Simulation summary

The reaction butanal → C4H7O* + H* (as an enolate) on amorphous HfO2 with 6.7 OH per 100 Å² of surface (1.19 nm² supercell) was studied in r2SCAN+rVV10 (remark: one patch of a glass that a learned potential made), where its Bader atomic charge of the Hf atom taking part in the reaction, at the transition state equals 2.74 e, its Bader atomic charge of the C atom taking part in the reaction, at the transition state equals -0.17 e and its Bader atomic charge of the H atom taking part in the reaction, at the transition state equals 0.44 e.